sapphire (alumina), O interstitial (O_{i}), charge -1, spin 1/2, about C2 symmetry, nucleus: Al with 6 O at 1.86 to 2.03 Å, 2.48 Å from the atom with the most spin, mean of 2 alike; DD-PBE0 on HSE06 geometries (remark: this charge is never the stable one); quadrupole coupling eQVzz/h of ²⁷Al: 5.58 MHz; net spin on the atom (in its Voronoi cell): 0.001 electrons
aluminum nitride (AlN), N-site P (P_{N}), charge +3, spin 1/2, about C1 symmetry, nucleus: Al with 3 N at 1.82 to 1.87 Å and 1 P at 2.22 Å, 2.22 Å from the atom with the most spin; DD-PBE0 on HSE06 geometries (remark: a lower, rearranged state exists); quadrupole coupling eQVzz/h of ²⁷Al: 11.0 MHz; net spin on the atom (in its Voronoi cell): 0.001 electrons